DFT results

At the GGA-PBEsol level, diplatinum silicide (P6<sub>3</sub>/mmc, #194) (P = 16 GPa) shows an a of 4.100 Å, a length of lattice vector c of 5.598 Å, a ρ of 17.04 g/cm^3, an avg. NN distance r<sub>NN</sub> of 2.495 Å, a shortest Pt nearest-neighbour distance of 2.367 Å and a dilatation ΔV/V of -6.984 %. As measured, Pt2Si (α, ZrH2 type, I4/mmm) at ambient pressure has a density of 15.196 g/cm³ (at 34 at.% Si, X-ray density).
According to r2SCAN+D3(BJ), WHfS<sub>3</sub>Te (P3m1, #156) has an a of 3.486 Å, a length of lattice vector c of 12.42 Å, a ρ of 7.443 g/cm^3, an avg. NN distance r<sub>NN</sub> of 2.527 Å, a shortest Te nearest-neighbour distance of 2.858 Å and a longest Te–neighbour distance in the first coordination sphere of 2.858 Å.
According to GGA-PBEsol, Ta8Nb2C5 (C2/m) (+1.5% uniaxial strain along [100]) has an a of 19.16 Å, a lattice parameter b of 3.095 Å, a length of lattice vector c of 7.250 Å, a ρ of 13.62 g/cm^3, an avg. NN distance r<sub>NN</sub> of 2.175 Å and a shortest Ta nearest-neighbour distance of 2.171 Å.
At the GGA-PBE level, TiVO<sub>3</sub> (R3c, #161) shows an a of 5.031 Å, a length of lattice vector c of 14.41 Å, a ρ of 4.632 g/cm^3, an avg. NN distance r<sub>NN</sub> of 1.968 Å, a shortest O nearest-neighbour distance of 1.950 Å and a longest O–neighbour distance in the first coordination sphere of 2.134 Å.
According to DFT-LDA, Ge<sub>2</sub>STe (Cm, #8) (-2.25% equibiaxial strain in (100)) has an a of 7.198 Å, a lattice parameter b of 3.868 Å, a length of lattice vector c of 6.606 Å, a ρ of 5.808 g/cm^3, an avg. NN distance r<sub>NN</sub> of 2.557 Å and a shortest Ge nearest-neighbour distance of 2.473 Å.
At the GGA-PBEsol level, CaAgGaSb<sub>2</sub> (P3m1, #156) shows an a of 4.520 Å, a length of lattice vector c of 7.363 Å, a ρ of 5.878 g/cm^3, an avg. NN distance r<sub>NN</sub> of 2.796 Å, a shortest Ca nearest-neighbour distance of 3.097 Å and a longest Ca–neighbour distance in the first coordination sphere of 3.989 Å.
According to GGA-PBE, TaMo2C3 (P-6m2) (-0.8% uniaxial strain along [0001]) has an a of 2.965 Å, a length of lattice vector c of 16.95 Å, a ρ of 10.52 g/cm^3, an avg. NN distance r<sub>NN</sub> of 2.201 Å, a shortest Ta nearest-neighbour distance of 2.234 Å and a longest Ta–neighbour distance in the first coordination sphere of 2.280 Å.
At the GGA-PBEsol level, ScAl<sub>3</sub>O<sub>6</sub> (P-3m1, #164) (-3% equibiaxial strain in (0001)) shows an a of 3.022 Å, a length of lattice vector c of 11.82 Å, a ρ of 3.939 g/cm^3, an avg. NN distance r<sub>NN</sub> of 1.876 Å, a shortest Al nearest-neighbour distance of 1.745 Å and a longest Al–neighbour distance in the first coordination sphere of 1.982 Å.